{"compound": "Mo", "space_group": "Im-3m", "system": "freestanding 2.9 nm (110) film, 13 layers of atoms, upper face decorated with ordered nitrogen adatoms (7.1 nm⁻²), J ∥ [1-1-1], T = 300 K, decomposed by projected weight in spheres around the atoms", "method": "r2SCAN", "ballistic conductance projected onto the N adsorbate, normalized to the total [%]": 0.7, "relative contribution of atomic layer 1 from the top to the ballistic conductance [%]": 9.1, "relative contribution of atomic layer 2 from the top to the ballistic conductance [%]": 6.0, "relative contribution of atomic layer 3 from the top to the ballistic conductance [%]": 6.1, "relative contribution of atomic layer 4 from the top to the ballistic conductance [%]": 6.8, "relative contribution of atomic layer 5 from the top to the ballistic conductance [%]": 7.2}
{"compound": "AlNi", "space_group": "Pm-3m", "system": "freestanding 1.82 nm (110) film, 9 layers of atoms, upper face decorated with ordered nitrogen adatoms (8.6 nm⁻²), J ∥ [001], T = 300 K, decomposed by projected weight in spheres around the atoms", "method": "r2SCAN", "remark": "the adsorbed layer is unstable against desorbing as molecules", "fraction of the ballistic conductance carried by layer 6 from the top (Al/Ni) [%]": 10.6, "fraction of the ballistic conductance carried by layer 7 from the top (Al/Ni) [%]": 11.4, "fraction of the ballistic conductance carried by layer 8 from the top (Al/Ni) [%]": 11.5, "fraction of the ballistic conductance carried by layer 9 from the top (Al/Ni) [%]": 12.6}
{"compound": "Ir", "space_group": "Fm-3m", "system": "freestanding 0.67 nm (111) film, 3 layers of atoms, upper face decorated with ordered nitrogen adatoms (7.8 nm⁻²), J ∥ [10-1], T = 300 K, decomposed by projected weight in spheres around the atoms", "method": "r2SCAN", "remark": "the adsorbed layer is unstable against desorbing as molecules", "ballistic conductance projected onto the N adsorbate, normalized to the total [%]": 2.0, "relative contribution of atomic layer 1 from the top to the ballistic conductance [%]": 26.8, "relative contribution of atomic layer 2 from the top to the ballistic conductance [%]": 35.8, "relative contribution of atomic layer 3 from the top to the ballistic conductance [%]": 35.4}
{"compound": "CuAl2", "space_group": "I4/mcm", "system": "free-standing 0.8 nm thick (100) film, 8 atomic layers, both faces Al-terminated and cut 1.09 Å above the next Al layer, 300 K, current along [001], by projection on atomic spheres", "method": "r2SCAN", "fraction of the ballistic conductance carried by layer 1 from the top (Al) [%]": 8.3, "fraction of the ballistic conductance carried by layer 2 from the top (Al) [%]": 10.5, "fraction of the ballistic conductance carried by layer 3 from the top (Cu) [%]": 23.3, "fraction of the ballistic conductance carried by layer 4 from the top (Al) [%]": 8.0}
{"compound": "NiSi", "space_group": "Pnma", "system": "freestanding 0.77 nm (100) film, 12-atomic-layer slab, Si-terminated on both sides, unrelaxed spacing of 0.87 Å to the subsurface Ni layer, ordered F adlayer (5.4 atoms/nm²) on the top surface, T = 300 K, transport along [010], projected onto atomic spheres", "method": "r2SCAN", "fraction of the ballistic conductance carried by layer 12 from the top (Si) [%]": 3.8}
{"compound": "MoSi2", "space_group": "I4/mmm", "system": "free-standing 0.59 nm thick (101) film, 6 atomic layers, both faces Si-terminated and cut 0.99 Å above the next Mo layer, with 7.4 F atoms/nm² adsorbed in an ordered layer on the top face, 300 K, current along [010], by projection on atomic spheres", "method": "r2SCAN", "fraction of the ballistic conductance carried by layer 6 from the top (Si) [%]": 10.6}
{"compound": "AlPt", "space_group": "P213", "system": "freestanding 0.84 nm (111) film, asymmetric slab of 12 atomic layers, Pt-terminated top surface cut 0.87 Å above the next Al layer, T = 300 K, transport along [10-1], projected onto atomic spheres", "method": "r2SCAN", "fraction of the ballistic conductance carried by layer 1 from the top (Pt) [%]": 7.1, "fraction of the ballistic conductance carried by layer 2 from the top (Al) [%]": 4.7, "fraction of the ballistic conductance carried by layer 3 from the top (Pt) [%]": 23.1, "fraction of the ballistic conductance carried by layer 4 from the top (Al) [%]": 0.7, "fraction of the ballistic conductance carried by layer 5 from the top (Pt) [%]": 7.8, "fraction of the ballistic conductance carried by layer 6 from the top (Al) [%]": 2.9}
{"compound": "Cu", "space_group": "Fm-3m", "system": "freestanding 1.86 nm (111) film, 9 layers of atoms, upper face decorated with ordered hydrogen adatoms (9 nm⁻²), J ∥ [10-1], T = 300 K, decomposed by projected weight in spheres around the atoms", "method": "r2SCAN", "ballistic conductance projected onto the H adsorbate, normalized to the total [%]": 0.6, "relative contribution of atomic layer 1 from the top to the ballistic conductance [%]": 10.2, "relative contribution of atomic layer 2 from the top to the ballistic conductance [%]": 10.6, "relative contribution of atomic layer 3 from the top to the ballistic conductance [%]": 11.1, "relative contribution of atomic layer 4 from the top to the ballistic conductance [%]": 11.1, "relative contribution of atomic layer 5 from the top to the ballistic conductance [%]": 11.2}